Simulation summary

1. Rh2 Zn11 in I-43m, cubic: r2SCAN meta-GGA electronic density of states at the Fermi level N(E_F) 0.28 per eV per atom
2. Ce1 Cu1 Ge2 in Cmcm, orthorhombic: r2SCAN meta-GGA electronic density of states at the Fermi level N(E_F) 0.42 per eV per atom
3. C3 In1 Ta4 in P6₃/mmc, hexagonal: r2SCAN meta-GGA electronic density of states at the Fermi level N(E_F) 0.33 per eV per atom
4. ZnPdGaO4 in C2/m: r2SCAN meta-GGA electronic density of states at the Fermi level N(E_F) 0.034 per eV per atom
5. Mg1 Sc14 Zr1 in Amm2, orthorhombic: r2SCAN meta-GGA electronic density of states at the Fermi level N(E_F) 0.89 per eV per atom
6. B1 La2 Pd4 Rh2 in P4/mmm, tetragonal: r2SCAN meta-GGA electronic density of states at the Fermi level N(E_F) 0.19 per eV per atom
7. Au1 Rh2 Te4 in C2/m, monoclinic: r2SCAN meta-GGA electronic density of states at the Fermi level N(E_F) 0.36 per eV per atom
8. NiPd8Ga2 in C2/m: r2SCAN meta-GGA electronic density of states at the Fermi level N(E_F) 0.55 per eV per atom
9. Ag3 N1 Sr6 in P2₁/c, monoclinic: r2SCAN meta-GGA electronic density of states at the Fermi level N(E_F) 0.47 per eV per atom
10. C2 Cr3 Ge2 Ti1 in P3m1, trigonal: r2SCAN meta-GGA electronic density of states at the Fermi level N(E_F) 0.50 per eV per atom
11. Ac2AgIrO8 in P-1: r2SCAN meta-GGA electronic density of states at the Fermi level N(E_F) 0.082 per eV per atom
12. Al2 Ba3 Sn2 in Immm, orthorhombic: r2SCAN meta-GGA electronic density of states at the Fermi level N(E_F) 0.35 per eV per atom